Simulation summary

Task: estimate the LDA+U result for the (11-20) surface of ilmenite nickel titanate (R-3, no. 148) (10.0 Å film) (remark: not the ground state).
Answer: valence band maximum below the vacuum level 6.8 eV

Q: What does MS-B86bl give for the (1 1 0) surface of barium strontium silicide (BaSrSi) (F-43m, no. 216) (5.5 Å film)?
A: The valence band maximum below the vacuum level is 2.3 eV.

Q: What does r2SCAN+D3(BJ) give for a nanosheet of GeI2La2 (P-3m1, no. 164) (1 layer)?
A: The valence band maximum below the vacuum level is 5.1 eV.

Task: estimate the MS0 result for the (1 0 0) surface of F3HMgRb2 (Immm, no. 71) (6.1 Å film).
Answer: valence band maximum below the vacuum level 4.9 eV

Q: What does r2SCAN+D4 give for the (0 1 0) surface of silver aluminum sulfide (AgAlS2) (Pna2_1, no. 33) (15.7 Å film)?
A: The valence band maximum below the vacuum level is 6.3 eV.

Q: What does HISS give for the (0 1 0) surface of Cd2Cs2Po2S (C2/m, no. 12) (9.4 Å film)?
A: The valence band maximum below the vacuum level is 5.2 eV.

Task: estimate the PBEsol+U result for the (1 0 0) surface of Cl2H2MnO (Pnma, no. 62) (8.9 Å film).
Answer: valence band maximum below the vacuum level 6.2 eV

Task: estimate the HSE06+D3 result for a nanosheet of tin platinum sulfide (Sn2PtS6) (C2/m, no. 12) (1 layer).
Answer: valence band maximum below the vacuum level 7.0 eV

Q: What does r2SCAN+D3(BJ) give for a nanosheet of C2N2H5Cl (Cmc2_1, no. 36) (2 layers) (remark: doubtful)?
A: The valence band maximum below the vacuum level is 7.6 eV.

Task: estimate the HSE06 hybrid DFT result for the (1 0 0) surface of Ga3N2P (Imm2, no. 44) (6.8 Å film).
Answer: valence band maximum below the vacuum level 6.0 eV

Q: What does r2SCAN+rVV10 give for the (0 0 1) surface of scheelite-type barium molybdate (I4_1/a, no. 88) (9.5 Å film)?
A: The valence band maximum below the vacuum level is 7.2 eV.

Task: estimate the HSE06 hybrid DFT result for the (1 0 0) surface of sodium indium gallium selenide (Na2InGaSe4) (I-4, no. 82) (6.7 Å film).
Answer: valence band maximum below the vacuum level 5.9 eV

Q: What does r2SCAN meta-GGA give for the (100) surface of BeHgS2 (Pmn21) (3.7 Å film)?
A: The valence band maximum below the vacuum level is 6.6 eV.

Task: estimate the DFT (PBEsol) result for the (0 1 0) surface of strontium zirconium selenide (SrZrSe3) (Pnma, no. 62) (3.9 Å film).
Answer: valence band maximum below the vacuum level 6.2 eV

Task: estimate the BEEF-vdW result for the (0 1 0) surface of Al2In2PSb3 (Cm, no. 8) (10.9 Å film).
Answer: valence band maximum below the vacuum level 5.1 eV

Q: What does GAM give for the (0 0 1) surface of cesium zinc bromide (CsZnBr3) (C2/m, no. 12) (17.4 Å film)?
A: The valence band maximum below the vacuum level is 6.2 eV.

Q: What does DFT (PBEsol) give for the (0 0 1) surface of lithium calcium antimonide (LiCaSb) (Pnma, no. 62) (16.4 Å film)?
A: The valence band maximum below the vacuum level is 2.7 eV.

Task: estimate the r2SCAN meta-GGA result for the (110) surface of SrSn2Se3 (Pmc21) (11.3 Å film).
Answer: valence band maximum below the vacuum level 4.3 eV

Q: What does HLE16 give for the (1 1 0) surface of copper hafnium selenide (Cu2HfSe3) (C2/m, no. 12) (11.2 Å film)?
A: The valence band maximum below the vacuum level is 6.8 eV.

Q: What does HSE06 hybrid DFT give for a (11-20) slab of KBaBi intermetallic (about 12 Å thick, with Rb for the outermost K)?
A: The valence band maximum below the vacuum level is 2.4 eV.

Task: estimate the DFT (PBEsol) result for the (010) surface of CsZnAs (C2/m) (4.2 Å film).
Answer: valence band maximum below the vacuum level 3.4 eV

Q: What does vdW-DF-cx give for the (0 1 0) surface of Cd3Se2Te (Cc, no. 9) (3.8 Å film)?
A: The valence band maximum below the vacuum level is 5.6 eV.

Q: What does HSE12s give for the (0 1 0) surface of barium lanthanum copper sulfide (BaLaCuS3) (P2_1/m, no. 11) (4.1 Å film)?
A: The valence band maximum below the vacuum level is 5.0 eV.

Q: What does TM give for the (0 1 0) surface of Au2PRbSe4 (I222, no. 23) (12.0 Å film)?
A: The valence band maximum below the vacuum level is 5.3 eV.

Task: estimate the r2SCAN meta-GGA result for substitutional S on the Se site (S_Se) (site 2 of 3) in a sheet of Mo2Se3Te (1 in 18) (remark: doubtful).
Answer: valence band maximum below the vacuum level 5.6 eV

Q: What does DFT (PBEsol) give for the (101) surface of rutile SnO2 (P42/mnm) (13.3 Å film)?
A: The valence band maximum below the vacuum level is 7.3 eV.
When SnO2 (P42/mnm) is measured, the ionisation energy is 8.6 eV.

Q: What does MS-PBEl give for the (0 1 0) surface of Al2As2InN (Cm, no. 8) (5.6 Å film)?
A: The valence band maximum below the vacuum level is 5.0 eV.

Task: estimate the HSE06 hybrid DFT result for the (1 1 0) surface of bismuth aluminum telluride (BiAlTe3) (P2_1/m, no. 11) (11.1 Å film).
Answer: valence band maximum below the vacuum level 5.8 eV

Q: What does vdW-DF-cx give for the (11-20) surface of cesium rubidium gold chloride (CsRbAuCl) (R3m, no. 160) (14.4 Å film)?
A: The valence band maximum below the vacuum level is 4.1 eV.

Task: estimate the DFT (PBEsol) result for the (0 0 1) surface of FeSSe (P2_13, no. 198) (13.8 Å film).
Answer: valence band maximum below the vacuum level 4.9 eV

Task: estimate the DFT-LDA result for the (1 0 0) surface of Br2Cl4Cs2Zr (C2/m, no. 12) (12.8 Å film).
Answer: valence band maximum below the vacuum level 6.2 eV

Q: What does r2SCAN+D3(BJ) give for a nanosheet of As5P (Aem2, no. 39) (1 layer) (remark: doubtful)?
A: The valence band maximum below the vacuum level is 4.5 eV.